Calculated properties

Calculations on the band of the Si-H stretch of SiH2 bonded to Cl and Si (2 modes per cell) at the reacting site after the step SiH3Cl(g) → SiH2Cl* + H* (at the two atoms of one dimer (bare Si and bare Si)) on (2×1) reconstruction of clean Si(001) (simulation cell of 2.4 nm²) with r2SCAN+rVV10 (remark: the product may have lower forms) yield a lowest harmonic normal-mode frequency within the band of 2191 cm^-1, a harmonic frequency ω of the band's highest-frequency mode of 2224 cm^-1, a harmonic vibrational frequency for an electric field normal to the surface of 2223 cm^-1 and a harmonic IR band position for light polarized parallel to the surface of 2196 cm^-1. With r2SCAN+rVV10, we obtain for the band of the C-H stretch of CH bonded to two C (5 modes per cell) at the reacting site after the step O-H* + SiPh(OMe)3 → O-SiPh(OMe)2* + MeOH on amorphous SiO$_2$ slab bearing 4.1 OH per square nanometer of surface (simulation cell of 1.5 nm²) (remark: such values missed their lab check in r2SCAN+rVV10; one small patch, and a learned potential made the glass; the product may have lower forms) a lowest harmonic normal-mode frequency within the band of 3125 cm^-1 and a harmonic frequency ω of the band's highest-frequency mode of 3175 cm^-1. Calculations on the band of the umbrella of CH3 bonded to O (3 modes per cell) at the reacting site after the step N-H* + Hf(OMe)4 → N-Hf(OMe)3* + MeOH on β-Si3N4(0001) with 6.0 NH2 and 6.0 NH per nm² (1.5 nm² cell) with r2SCAN+rVV10 (remark: such values missed their lab check in r2SCAN+rVV10; the product may have lower forms) yield a lowest harmonic normal-mode frequency within the band of 1457 cm^-1 and a harmonic frequency ω of the band's highest-frequency mode of 1467 cm^-1.